Computed values

Compound & Symmetry & Theory & Energy of mixing from Cs2MgCl4 and Cs2MgI4 in the I4/mmm structure [meV/atom] \\
\hline
ClCs$_{2}$I$_{3}$Mg & Immm & DFT-HSE06 & 4.113 \\